Calculated properties

OH- and H-passivated Si(100)-2×1 (one of each per dimer, OH lining one side of the row and H the other), C atom (in C2H2; bonded to H and C, and to Si of the surface; one of 2 alike) of reacted C2H2 (inserted into a surface Si-Si bond), coverage 0.85 per nm² / r2SCAN ΔSCF on r2SCAN+rVV10 geometries (remark: the surface is metastable, as it has a lower form; other products may be lower; less sure, as electrons probably drifted into a level that the hole pulls down) / core-level C 1s binding energy (from the vacuum level of the adsorbate-free surface, calibrated to one measured line): 288.18 eV